Calculated properties

Q: What does DFT-LDA give for Al₄SiO₈ (C2/m) (remark: doubtful: it includes the strain energy of another functional's geometry)?
A: The formation energy is -3.36 eV/atom.

Q: What does PBEsol+SOC give for Al₂Hg₅ (I4/mmm) (at 2.5 GPa)?
A: The volume is 19.7 Å³/atom.

Q: What does PBE0+SOC give for C14H18Br2At2N2 (P-1)?
A: The calculated band gap is 3.72 eV.

Q: What does GGA-PBEsol give for AlLaSrO₄ (I4mm) (remark: without LO-TO splitting)?
A: The highest zone-center phonon frequency is 668 cm-1.

Task: estimate the r²SCAN result for CuNiSr₂P₂ (P6̄m2).
Answer: lattice constant a 3.991 Å, lattice constant c 8.810 Å, density 4.912 g/cm³ and mean distance to the nearest neighbour 2.592 Å

Q: What does GGA-PBEsol give for zincblende MgTe (at 4.5 GPa)?
A: The mean electron effective mass is 0.35 m_e.

Q: What does r²SCAN give for MgAg2SnTe4 (Ama2)?
A: The calculated band gap is 0.31 eV.

Q: What does MACE-MPA-0 (machine-learned potential) give for V8Ta (I4/mmm)?
A: The shear modulus (Hill average) is 28.14 GPa, the Young's modulus (Hill average) is 79.99 GPa, the elastic constant C11 is 253.8 GPa, the elastic constant C12 is 122.2 GPa, the elastic constant C13 is 128.2 GPa and the elastic constant C33 is 258.7 GPa.

Task: estimate the GGA-PBEsol result for B1 LiCl.
Answer: static dielectric constant 11.4
Experiment gives LiCl (Fm-3m) a static permittivity of 11.05 (NaCl type).

Q: What does GGA-PBEsol give for AuNi₆Pt (P4/mmm) (-2.25% (001) biaxial strain)?
A: The strain normal to the (001) plane is 2.715 %.

Task: estimate the r2SCAN+rVV10 result for HfPtS4 (P-3m1) (remark: doubtful: it includes the strain energy of another functional's geometry).
Answer: formation energy -1.19 eV/atom

Q: What does r²SCAN give for C11b NbSi₂ (shear strain of +2.25% between the [100] and [001] directions)?
A: The mean distance to the nearest neighbour is 2.656 Å, the shortest distance from Nb to its first shell of neighbours is 2.681 Å and the longest distance from Nb to its first shell of neighbours is 2.719 Å.